Computed values

[SevenNet-l3i5 (machine-learned potential)] CoNiAl2 (P4/mmm), +3% shear strain between [100] and [001]: strain-induced change in total energy = 2.874 meV per atom, σ_shear = 2.587 GPa
[DFT (r2SCAN)] trigonal SnSi2Ge3 (P3m1, no. 156), under biaxial strain of +1% in the (0001) plane: strain-induced change in total energy = 2.285 meV per atom, average in-plane stress (σ_xx + σ_yy)/2 (tensile > 0) = 1.623 GPa
[MACE-MPA-0 (machine-learned potential)] cubic InAg2La (Fm-3m, no. 225), under biaxial strain of +0.75% in the (110) plane: strain-induced change in total energy = 0.608 meV per atom, average in-plane stress (σ_xx + σ_yy)/2 (tensile > 0) = 0.530 GPa
[DFT (PBE)] ScGa2AlO6 (R3), +1.2% shear strain between [11-20] and [1-100]: strain-induced change in total energy = 0.433 meV per atom, σ_shear = 1.134 GPa
[MACE-MPA-0 (machine-learned potential)] HfSeTe, atomically thin sheet, biaxial strain ε_∥ = +0.75%: strain-induced change in total energy = 0.949 meV per atom, mean in-plane 2D stress (positive = tensile) = 0.453 N/m
[MACE-MPA-0 (machine-learned potential)] Mg2CdZnO4 (P3m1), +2.25% shear strain between [1-100] and [0001]: strain-induced change in total energy = 0.617 meV per atom, σ_shear = 0.664 GPa
[DFT (PBE)] monoclinic LiCsH4SO5 (Cm, no. 8), under biaxial strain of -3% in the (001) plane: strain-induced change in total energy = 4.374 meV per atom, average in-plane stress (σ_xx + σ_yy)/2 (tensile > 0) = -1.565 GPa
[DFT (PBEsol)] L12 Au3Pt, -0.5% strain applied along the [111] axis: strain-induced change in total energy = 0.194 meV per atom, uniaxial normal stress (compression negative) = -0.602 GPa
[GFN1-xTB (tight binding)] monoclinic Ni2Co3Si10 (C2/m, no. 12), under biaxial strain of -1.2% in the (001) plane: strain-induced change in total energy = 1.750 meV per atom, average in-plane stress (σ_xx + σ_yy)/2 (tensile > 0) = -1.622 GPa
[DFT (r2SCAN)] Na3Cl2Br (P-6m2), -3% biaxial strain in the (0001) plane: strain-induced change in total energy = 8.873 meV per atom, average in-plane stress (σ_xx + σ_yy)/2 (tensile > 0) = -1.882 GPa
[PET-MAD-S 1.6 (machine-learned potential)] trigonal Cd6S3SeTe2 (P3m1, no. 156), under biaxial strain of +1.5% in the (0001) plane: strain-induced change in total energy = 3.089 meV per atom, average in-plane stress (σ_xx + σ_yy)/2 (tensile > 0) = 1.115 GPa
[SevenNet-0+D3(BJ) (machine-learned potential)] rhombohedral Sc3YO6 (R3, no. 146), +2.4% axial strain along [0001] at fixed cross-section: strain-induced change in total energy = 3.714 meV per atom, uniaxial normal stress (compression negative) = 3.780 GPa